Simulation summary

compound & case & theory & WBI of the Fe-Cl bond & bond order between iron and coordinated OH⁻ from Wiberg analysis & Fe–O(water) Wiberg bond order \\
\hline
[FeCl2(OH)(H2O)2]⁻ anion in water & trigonal bipyramidal, quintet & ωB97M-V/SMD//B3LYP-D4 with no outer waters & 0.28 & 0.38 & 0.12 \\